Computed values

When thermally driven ALD of Cu on Cu(111) with copper 2,4-pentanedionate, Cu(C5H7O2)2, followed by Zn(C₂H₅)₂ (doses: 10 Pa for 2 s then 100 Pa for 10 s, with 5 s purges, acac: acetylacetonate) is calculated with a mean-field microkinetic model on r2SCAN+rVV10//rev-vdW-DF2 (worse than guessing on published processes) (remark: this model missed its lab check; the precursor already loosens a ligand as it lands; the model has no sink for the precursor's carbon, so any that stays limits growth; the cycles deposit an excess of the co-reactant's metal, off the film's composition, with solid ZnO favoured; the co-reactant alone keeps depositing its own metal; the outcome rests on a by-product's vapour pressure, which is very unsure), the net number of Cu atoms deposited per unit area per cycle at 200 °C is 2.3 atoms/nm².